Calculated properties

Ac2MgO4 (space group I4/mmm, #139) | r²SCAN | volumetric mass density 8.76 g/cm³ | formation energy ΔEcp relative to the most competing phases 7 meV per atom | crystal binding energy relative to isolated atoms 6.29 eV atom⁻¹
SrAl2ThO6 (space group P4/nbm, #125) | r²SCAN | volumetric mass density 7.23 g/cm³ | formation energy ΔEcp relative to the most competing phases 29 meV per atom | crystal binding energy relative to isolated atoms 6.75 eV atom⁻¹
ullmannite-type BiIrS | r²SCAN | volumetric mass density 12.15 g/cm³ | formation energy ΔEcp relative to the most competing phases -29 meV per atom | crystal binding energy relative to isolated atoms 4.44 eV atom⁻¹; vs measured: density 12.41 g/cm³ (pyrite type, 298 K, ordered, X-ray density)
Er3Ru2GaGe2 (space group Cmcm, #63) | r²SCAN | volumetric mass density 9.68 g/cm³ | N(EF) 0.49 per eV per atom
Cu2O (space group Pn-3m) | r²SCAN | volumetric mass density 6.21 g/cm³ | formation energy ΔEcp relative to the most competing phases 27 meV per atom | crystal binding energy relative to isolated atoms 4.03 eV atom⁻¹; vs measured: density 6.1 g/cm³ (Cu2O type, 293 K, X-ray density), cohesive energy 3.8 eV per atom (heat of atomization of crystalline solid)
Y8N7F (space group Fm-3m, #225) | r²SCAN | volumetric mass density 5.88 g/cm³ | crystal binding energy relative to isolated atoms 6.28 eV atom⁻¹ | N(EF) 0.167 per eV per atom
Ba6Zn2MnHfMo2O18 (space group I4/mmm, #139) | r²SCAN | volumetric mass density 6.94 g/cm³ | formation energy ΔEcp relative to the most competing phases 25 meV per atom | crystal binding energy relative to isolated atoms 5.66 eV atom⁻¹
CdCoS2 (space group Pna21, #33) | r2SCAN+rVV10 | volumetric mass density 4.61 g/cm³ | crystal binding energy relative to isolated atoms 3.73 eV atom⁻¹
Ca5Si3 (space group I4/mcm, #140) | r²SCAN | volumetric mass density 2.19 g/cm³ | formation energy ΔEcp relative to the most competing phases -4 meV per atom | crystal binding energy relative to isolated atoms 3.62 eV atom⁻¹ | N(EF) 0.25 per eV per atom; vs measured: density 2.22 g/cm³ (Cr5B3 type, single crystal, X-ray density)
scandium(III) sulfide (space group P21/m, #11) | r2SCAN+rVV10 | volumetric mass density 2.94 g/cm³ | crystal binding energy relative to isolated atoms 5.69 eV atom⁻¹; vs measured: Sc2S3 (Fddd): density 2.91 g/cm³, cohesive energy 5.71 eV per atom (heats of formation)
SrAgCuSiTe4 (space group I-4, #82) | r²SCAN | volumetric mass density 5.50 g/cm³ | formation energy ΔEcp relative to the most competing phases 62 meV per atom | crystal binding energy relative to isolated atoms 3.33 eV atom⁻¹
GaB4As5 (space group I-4m2, #119) | r2SCAN+rVV10 | volumetric mass density 5.33 g/cm³ | formation energy ΔEcp relative to the most competing phases 118 meV per atom | crystal binding energy relative to isolated atoms 4.42 eV atom⁻¹
Ba3Bi2MgO9 (space group P63/mmc, #194) | r²SCAN | volumetric mass density 7.22 g/cm³ | formation energy ΔEcp relative to the most competing phases 32 meV per atom | crystal binding energy relative to isolated atoms 4.68 eV atom⁻¹
MnScN (space group P4/mmm, #123) | r²SCAN | volumetric mass density 5.05 g/cm³ | formation energy ΔEcp relative to the most competing phases 47 meV per atom | crystal binding energy relative to isolated atoms 5.42 eV atom⁻¹ | N(EF) 0.35 per eV per atom
chromium disulfide (space group P-3m1, #164) | r2SCAN+rVV10 | volumetric mass density 3.73 g/cm³ | formation energy ΔEcp relative to the most competing phases 120 meV per atom | crystal binding energy relative to isolated atoms 4.06 eV atom⁻¹ | N(EF) 0.52 per eV per atom
Cu15Se8 (space group P21, #4) | r²SCAN | volumetric mass density 6.79 g/cm³ | formation energy ΔEcp relative to the most competing phases 72 meV per atom | crystal binding energy relative to isolated atoms 3.51 eV atom⁻¹ | N(EF) 0.38 per eV per atom
Ca6La14BeSn7O42 (space group R3) | r²SCAN | volumetric mass density 6.14 g/cm³ | formation energy ΔEcp relative to the most competing phases 56 meV per atom | crystal binding energy relative to isolated atoms 6.11 eV atom⁻¹
selenium dioxide (space group P21/c, #14) | vdW-DF-cx | volumetric mass density 3.86 g/cm³ | formation energy ΔEcp relative to the most competing phases 62 meV per atom; vs measured: SeO2 (downeyite, P42/mbc): density 4.161 g/cm³ (X-ray)
VF5 (space group Pnma) | r2SCAN+rVV10 | volumetric mass density 3.12 g/cm³ | formation energy ΔEcp relative to the most competing phases -200 meV per atom | crystal binding energy relative to isolated atoms 4.51 eV atom⁻¹
BaWS4 (space group Pnma, #62) | r²SCAN | volumetric mass density 4.37 g/cm³ | formation energy ΔEcp relative to the most competing phases 37 meV per atom | crystal binding energy relative to isolated atoms 4.89 eV atom⁻¹
Hf2CrCo3 (space group R-3m, #166) | r²SCAN | volumetric mass density 11.44 g/cm³ | formation energy ΔEcp relative to the most competing phases 121 meV per atom | crystal binding energy relative to isolated atoms 5.23 eV atom⁻¹ | N(EF) 0.84 per eV per atom
Ag2Hg2SiSe3S2 (space group C2, #5) | r²SCAN | volumetric mass density 6.32 g/cm³ | crystal binding energy relative to isolated atoms 2.82 eV atom⁻¹
MgAlB6 (space group Cmce, #64) | r²SCAN | volumetric mass density 2.49 g/cm³ | formation energy ΔEcp relative to the most competing phases 188 meV per atom | crystal binding energy relative to isolated atoms 5.28 eV atom⁻¹
Ta3Ru8Sn5 (space group P4/mmm, #123) | r²SCAN | volumetric mass density 12.48 g/cm³ | formation energy ΔEcp relative to the most competing phases 33 meV per atom | crystal binding energy relative to isolated atoms 5.92 eV atom⁻¹ | N(EF) 0.43 per eV per atom